Calculated properties

| formula | space group | system | functional | remark | result |
|---|---|---|---|---|---|
| cubic silicon | Fd-3m | (100) cleavage through a layer of substitutional In on Si sites, In coverage 1.69 atoms nm⁻² or 1 per 4 primitive 1×1 cells, no net cell charge, cleavage through a 1.36 Å interlayer gap | PBEsol on rescaled r2SCAN geometries | not checked against measurements; may be of another magnetic state | change in unrelaxed cleavage energy per In atom with respect to the pristine crystal -1.89 eV; peak cohesive stress in unrelaxed cleavage, approximated by the stress at r2SCAN's peak-stress opening 26.7 GPa; relative change in peak traction compared with the pure crystal, estimated at the r2SCAN peak opening -11.3 % |
| cubic copper | Fm-3m | (111) cleavage through a layer of substitutional In on Cu sites, In coverage 4.52 atoms nm⁻² or 1 per 4 primitive 1×1 cells, no net cell charge, cleavage through a 2.06 Å interlayer gap | r²SCAN | not checked against measurements | change in unrelaxed cleavage energy per In atom with respect to the pristine crystal -0.90 eV; maximum traction under rigid separation 17.9 GPa; relative shift of the maximum traction from the pure-crystal value -19.4 % |